Computed values

r2SCAN+SOC run on Ti2CN [P4/mmm] (remark: doubtful: it includes the strain energy of another functional's geometry) finished: formation energy per atom = -1.54 eV/atom
SevenNet-l3i5 (machine-learned potential) run on Ga₂AlInS₆ [Cm] finished: formation energy per atom = -0.68 eV/atom
GGA-PBEsol run on InAlSe₃ [R-3] finished: formation energy per atom = -0.64 eV/atom
PET-OMAD-S (machine-learned potential) run on InAlPAs [Pmm2] finished: formation energy per atom = -0.33 eV/atom